Calculated properties

SnS₂ (space group Fd3̄m, No. 227)
functional: DFT (PBEsol)
unit-cell parameter a: 10.36 Å
mass density: 4.371 g/cm^3
average nearest-neighbor distance ⟨dNN⟩: 2.573 Å
S–neighbour distance averaged over the 3 closest atoms: 2.573 Å
lab value: SnS2 (α): density 4.5 g/cm³

Ge4Si3C (space group P3m1), Mn substituting for Si (site 1 of 3), 8.33% Mn
functional: DFT (PBEsol)
unit-cell parameter a: 3.696 Å
c lattice constant: 12.70 Å
mean dopant-site bond length (CN = 4): 2.358 Å
relative change in volume per atom: -0.762 %